ordered CuTe$_{0.5}$Se$_{0.5}$ [P-6m2, #187] (biaxial ε$_∥$ = -2%, (0001) plane) was studied in PBE (remark: without LO-TO splitting), where its top optical phonon equals 158 cm-1.